Computed values

formula; space group; system; functional; remark; result
MnAl3; P42/mnm; (100) surface, 15.5 Å film; r2SCAN+rVV10; -; total magnetic moment per atom 0.4 μ_B/atom
PbO; Pnma; sheet, 4 layers; DFT-HSE06; -; E_vac − E_VBM 5.1 eV
VSn2(0001) slab; P6_422; 4.9 Å thick layer; DFT-HSE06; -; "D(E) averaged from about 0.2 eV below to about 0.2 eV above E_F 0.451 states/eV per atom; spin polarization ratio near the Fermi energy -6.87 %; highest spin moment of any atom 3.038 μB"
Ga4AlN5; Imm2; carbon incorporated on the nitrogen sublattice (next to 4 Ga), site fraction 1/25; r2SCAN+D3(BJ)-ATM; doubtful: it includes the strain energy of another functional's geometry; substitution energy 3.9 eV
RuCoCu; -; (10-10) film, about 9 Å thick; DFT-HSE06; -; total magnetic moment per atom 1.1 μ_B/atom
Ag4Sn3Se8; R-3m; neutral Se-on-Sn antisite, 30-atom cell; DFT-r2SCAN; -; D(E) averaged from about 0.4 eV below to about 0.4 eV above E_F 0.268 states/eV per atom
MgZrAg; -; (110)-oriented film, approximately 12 Å thick, indexed in the ordered unit cell, with Zn on the outermost Ag sites; DFT-r2SCAN; -; work function Φ 4.0 eV
monoclinic tantalum ditelluride; C2/m; selenium incorporated on the tellurium sublattice (site 3 of 3), site fraction 1/18; HSE06+D3(BJ); -; substitution energy -0.7 eV
PtAg5; -; (10-10)-oriented film, ~13 Å thick ({11-20} of the parent hexagonal lattice), outermost Ag replaced by Cu; BLYP; -; work function Φ 4.1 eV
ZrPd14Bi; P4/mmm; -; DFT (LDA); -; D(E) averaged from about 0.4 eV below to about 0.4 eV above E_F 1.057 states/eV per atom
PdNi2Si2; P4/mbm; neutral vacant silicon site, 30-atom supercell; DFT-HSE06; -; D(E) averaged from about 0.4 eV below to about 0.4 eV above E_F 0.214 states/eV per atom
PtAu4Ag(110) slab; Cmc2_1; 8.4 Å thick layer; DFT-HSE06; doubtful; D(E) averaged from about 0.2 eV below to about 0.2 eV above E_F 0.346 states/eV per atom